Computed values

* slab model of the tetragonal ZrO2 (112) surface (P42/nmc, free-standing, 8 cation layers), indexing cell 3.6 Å × 3.6 Å × 5.2 Å, O-to-NH substitution density of 3 per 37 Å² per side: one-shot HSE06 on r2SCAN+rVV10 orbitals and geometries (remark: not checked against measurements; sensitive to the arrangement of H; the k-mesh can miss a band edge) ionisation energy (mean of both faces) 5.29 eV, electron affinity (mean of both faces) 0.79 eV, calculated band gap (counting any surface states) 4.50 eV
* a free-standing (001) film of 6 cation layers cut from non-polar orthorhombic (Pbcn) HfO2, indexed on a 4.9 × 5.7 × 5.2 Å cell, with 2 H2O taken up on each face per 28 Å² cell: HSE06 on r2SCAN+rVV10 geometries (remark: not checked against measurements; sensitive to the arrangement of H; the k-mesh can miss a band edge) ionisation energy (mean of both faces) 7.87 eV, electron affinity (mean of both faces) 1.44 eV, calculated band gap (counting any surface states) 6.43 eV
* vacuum-separated Hf0.5Zr0.5O2 (100) slab containing 6 cation planes and constructed from the antipolar orthorhombic structure (space group Pbca), indexing cell: 10.0 × 5.2 × 5.1 Å, cation order: alternating Hf/Zr planes, surface cell: 1×2, adsorbates: none: one-shot HSE06 on r2SCAN+rVV10 orbitals and geometries (remark: not checked against measurements; the k-mesh can miss a band edge) ionisation energy (mean of both faces) 8.15 eV, electron affinity (mean of both faces) 2.79 eV, calculated band gap (counting any surface states) 5.36 eV